At the RPBE//r2SCAN+rVV10 level, the reaction O-H* + Ru(cymene)(chd) → O-Ru(chd)(cymene·H)* (Ru(cymene)(chd) = (1,3-cyclohexadiene)(p-cymene)ruthenium) on TiN(111) surface with a full O monolayer at bulk-continuation N sites, one in three O present as O-H (0.93 nm² cell) (remark: r2SCAN+rVV10 missed its lab check on barriers; crowded by its periodic images; from a constrained structure, not a true saddle) shows an activation barrier (from the adsorbed state) of 1.94 eV.
According to optB88-vdW//r2SCAN+rVV10, the reaction C6H15Si* + H2 → C6H16Si + H* at a full inhibitor layer of butyl(dimethylamino)dimethylsilane (bound by SiMe2(nBu)(NMe2) + H* → SiC6H15* + C2H7N; 2.1 per nm²) on amorphous SiO2 with 4.1 OH/nm² (1.45 nm² cell) (remark: r2SCAN+rVV10 missed its lab check on layers' densities and losses; one patch of a glass that a learned potential made; the slab has a lower form) has an activation barrier (from the adsorbed state) of 2.51 eV, a transition-state energy (relative to the separated reactants) of 2.44 eV, a reaction energy (from the separated reactants to the adsorbed products) of 1.20 eV, a reaction energy (from the separated reactants to the separated products) of 2.01 eV and a desorption energy of the gaseous product of 0.81 eV.
At the optB88-vdW//r2SCAN+rVV10 level, the reaction C7H5O2* + H* → PhCOOH at a full inhibitor layer of benzoic acid (bound by PhCOOH + OH* → C7H5O2* + H2O; 5.0 per nm²) on amorphous HfO2 with 6.7 OH/nm² (1.19 nm² cell) (remark: r2SCAN+rVV10 missed its lab check on layers' densities and losses; one patch of a glass that a learned potential made) shows an activation barrier of 0.80 eV, a reaction energy (to the adsorbed products) of 0.57 eV, a reaction energy (to the separated products) of 1.81 eV and a desorption energy of the gaseous product of 1.25 eV.